Q: What does PET-OMat-S (machine-learned potential) give for W3MoO12 (P4, #75)?
A: The wavenumber of the lowest-lying optical phonon at the Brillouin zone centre (negative if imaginary) is -135.6 cm⁻¹.

Task: estimate the PBE result for beta-SiC (+1.5% biaxial strain in the (110) plane).
Answer: wavenumber of the lowest-lying optical phonon at the Brillouin zone centre (negative if imaginary) 742.5 cm⁻¹, mean high-frequency relative permittivity 7.039 and mean long-wavelength refractive index 2.653
Experimentally, unstrained SiC (3C, F-43m) has an electronic permittivity of 6.52. Experimentally, unstrained SiC (3C, zincblende, F-43m) has a refractive index of 2.7 (298 K).

Q: What does PET-OMat-S (machine-learned potential) give for RbLiTa2O6 (Fm-3m) (at 2.5 GPa)?
A: The wavenumber of the lowest-lying optical phonon at the Brillouin zone centre (negative if imaginary) is -203.5 cm⁻¹.

Task: estimate the PET-OMAD-S (machine-learned potential) result for Y2AuP3 (P-6m2, #187).
Answer: wavenumber of the lowest-lying optical phonon at the Brillouin zone centre (negative if imaginary) -31.88 cm⁻¹